First-principles data

Formula & Space group & System & Functional & Remark & Result \\
\hline
indium disilicate & C2/m, #12 & Va(O) (q = 0) (site 1 of 3), 33-atom simulation cell, with respect to the elemental phases & SevenNet-l3i5+D3(BJ) (machine-learned potential) & - & defect formation enthalpy ΔHf 5.2 eV \\
Ga4AlAs5 & R3m & (11-20) surface, 8.1 Å film & r2SCAN meta-GGA & doubtful: it includes the strain energy of another functional's geometry & γ_surf 0.7 J m-2 \\
Sn2SiGe3 & P3m1, #156 & Ge(i) (q = 0), 24-atom simulation cell, with respect to the elemental phases & DFT-LDA & doubtful: it includes the strain energy of another functional's geometry & defect formation enthalpy ΔHf 2.2 eV \\
SrPb2Ti3O9 & P4mm, #99 & vanadium on the titanium site (site 1 of 3), with 16.7% vanadium & HSE06 hybrid DFT & - & calculated E_LUMO − E_HOMO 1.522 eV; M_tot per cell 1 μ_B; maximum atom-resolved spin moment 0.974 μ_B \\
HfTaN2 & P-6m2, #187 & - & DFT (PBE) & - & unit-cell parameter a 3.043 Å; lattice parameter c 5.573 Å \\
Li2TaNbO6 & R3, #146 & - & DFT (PBEsol) & - & ΔE_mix vs. R3c LiTaO3 and R3c LiNbO3 1.944 meV per atom \\
Cd4ZnSe4S & Cm, #8 & - & PET-OMAD-S (machine-learned potential) & - & bulk modulus 54 GPa \\
monoclinic germanium arsenide & - & sheet, N = 2 layers & r2SCAN+D3(BJ) & - & directionally averaged hole effective mass (harmonic mean) 0.667 mₑ \\
Ga3AlN3P (010) surface & Cm, #8 & thickness t = 8.3 Å & rev-vdW-DF2 & - & IP 5.3 eV \\
zirconium triselenide & P2_1/m, #11 & sheet, 1-layer & optB88-vdW & - & IP 5.4 eV \\
C54 titanium disilicide & Fddd, #70 & Mn(Ti), 1/12 substitution & DFT (PBEsol) & - & near-Fermi-level density of states (DOS, window half-width ≈ 0.4 eV) 0.353 states/eV per atom \\
L11 CoPt & R-3m & (11-20) surface, 6.7 Å film & SevenNet-0 (machine-learned potential) & - & γ_surf 2.1 J m-2 \\